Calculated properties

optB88-vdW gives the (11-20) face of hexagonal BaAg2 [P6/mmm] (12.0 Å film) a density of states within about 0.2 eV of the Fermi level of 0.379 states/eV per atom.
rMS-RPBEl gives the (10-10) face of hexagonal Ag5Se [P-62m] (8.7 Å film) (remark: doubtful) a density of states within about 0.2 eV of the Fermi level of 0.228 states/eV per atom.
DFT-PBEsol predicts that a (010)-oriented film of Sc4FeGa (about 12 Å thick (on the ordered crystal's own axes), with Hf for the outermost Sc) has a density of states within about 0.2 eV of the Fermi level of 1.045 states/eV per atom.
hybrid DFT (HSE06) predicts that a (10-10)-oriented film of VMoSi (about 12 Å thick (on the ordered crystal's own axes), with Zr for the outermost V) has a density of states within about 0.2 eV of the Fermi level of 0.379 states/eV per atom.